With G₀W₀@r²SCAN, we obtain for Li2Ca2Cu15 in R-3m (start: r²SCAN) a G0W0 quasiparticle weight at the Fermi level (r2SCAN starting point) of 0.71, a G0W0 band narrowing at the Fermi level (r2SCAN starting point) of 9 % and an occupied bandwidth from G₀W₀ on top of r²SCAN of 8.71 eV.
With G₀W₀@r²SCAN, we obtain for ScZr4N4 in I4/m (start: r²SCAN) a G0W0 quasiparticle weight at the Fermi level (r2SCAN starting point) of 0.71, a G0W0 band narrowing at the Fermi level (r2SCAN starting point) of -2 % and an occupied bandwidth from G₀W₀ on top of r²SCAN of 2.84 eV.
With G₀W₀@r²SCAN, we obtain for Na3Sn4S8 in P2/m (start: r²SCAN) a G0W0 quasiparticle weight at the Fermi level (r2SCAN starting point) of 0.624, a G0W0 band narrowing at the Fermi level (r2SCAN starting point) of -11 % and an occupied bandwidth from G₀W₀ on top of r²SCAN of 1.50 eV.
With G₀W₀@r²SCAN, we obtain for Ba5Te3I3 in C2/m (start: r²SCAN) a G0W0 quasiparticle weight at the Fermi level (r2SCAN starting point) of 0.619, a G0W0 band narrowing at the Fermi level (r2SCAN starting point) of -5 % and an occupied bandwidth from G₀W₀ on top of r²SCAN of 0.49 eV.
Calculations on Ag7Sn in P-6m2 (start: r²SCAN) with G₀W₀@r²SCAN yield a G0W0 quasiparticle weight at the Fermi level (r2SCAN starting point) of 0.76, a G0W0 band narrowing at the Fermi level (r2SCAN starting point) of -2 % and an occupied bandwidth from G₀W₀ on top of r²SCAN of 7.22 eV.
Calculations on ZrTa2N in I4/mmm (start: r²SCAN) with G₀W₀@r²SCAN yield a G0W0 quasiparticle weight at the Fermi level (r2SCAN starting point) of 0.72, a G0W0 band narrowing at the Fermi level (r2SCAN starting point) of 2 % and an occupied bandwidth from G₀W₀ on top of r²SCAN of 6.93 eV.
Calculations on KZr5S8 in C2/m (start: r²SCAN) with G₀W₀@r²SCAN yield a G0W0 quasiparticle weight at the Fermi level (r2SCAN starting point) of 0.66, a G0W0 band narrowing at the Fermi level (r2SCAN starting point) of 0.00 % and an occupied bandwidth from G₀W₀ on top of r²SCAN of 1.21 eV.